According to B3LYP-D4/C-PCM, the fourth transition state in the aqueous cleavage of the Zr-O bond of Zr(OH)3-OZr(OH)3 (a cluster model of ZrO2) by two HF (3 further explicit waters, etchant at 1 mol/L, its parts already together, a path on which the metal first binds the new group; at this point: 2 H transfers) has a distance between the central Zr and the leaving O of 2.304 Å and an unsigned wavenumber of the imaginary mode of 666 cm⁻¹.
At the B3LYP-D4/C-PCM level, TS4 for the aqueous cleavage of the Zr-O bond in the Zr(OH)₃-OZr(OH)₃ cluster model of ZrO₂ by HF (6 further explicit waters, etchant at 1 mol/L, a path on which the metal first binds the new group; at this point: Zr-O breaks) (remark: the vibrations don't confirm a saddle) shows a distance between the central Zr and the leaving O of 3.342 Å and an unsigned wavenumber of the imaginary mode of 24 cm⁻¹.
At the B3LYP-D4/C-PCM level, TS2 (Zr(OH)F₂-OZr(OH)₃ + HCl, Zr–O cleavage, ZrO₂ cluster model, aq.) (3 further explicit waters, etchant at 1 mol/L, its parts already together, a path on which the metal first binds the new group; at this point: Zr-O breaks) shows a distance between the central Zr and the leaving O of 3.364 Å and an unsigned wavenumber of the imaginary mode of 65 cm⁻¹.